Calculated properties

| Compound | Space group | System | Method | Remark | Added thermal resistivity at 300 K [m K/kW] |
|---|---|---|---|---|---|
| beta-Si3N4 | P63/m | Sc on Si's site, charge -1, no free-carrier scattering, 1e20 defects/cm³, averaged over directions | PBEsol (partly with r2SCAN force constants) + T-matrix and Boltzmann transport | the same calculation in r2SCAN missed its lab check on dopants that give free carriers; the defect's scattering is probably a little low; this method makes the pure crystal's conductivity far too high | 8.7 |